Computed values

| crystal | symmetry | method | result |
|---|---|---|---|
| CsYC2O6 | R-3m | HSE06 hybrid DFT | optical dielectric constant 2.48; lowest zone-centre optical mode frequency 38 cm-1; highest Γ-point phonon frequency including LO–TO splitting 1611 cm-1 |
| Na2K2Se3S3 | P1 | r2SCAN meta-GGA | optical dielectric constant 5.44 |
| Ti2O7C4 | Cmmm | r2SCAN meta-GGA | optical dielectric constant 4.65 |
| AgLuSe2 | P-3m1 | r2SCAN meta-GGA | optical dielectric constant 8.61 |
| KSeCN | R3m | r2SCAN meta-GGA | optical dielectric constant 2.79 |
| arsenopyrite-type RuSbTe | - | r2SCAN meta-GGA | optical dielectric constant 20.16; frequency of the lowest-lying optical mode 83 cm-1; highest Γ-point phonon frequency including LO–TO splitting 274 cm-1; largest principal refractive index 4.59; mean Born effective charge Z* of ruthenium -6.35 e |
| KSbTe2 | Fdd2 | r2SCAN meta-GGA | optical dielectric constant 9.21 |
| ZnNa2Te2 | Ibam | r2SCAN meta-GGA | optical dielectric constant 5.52 |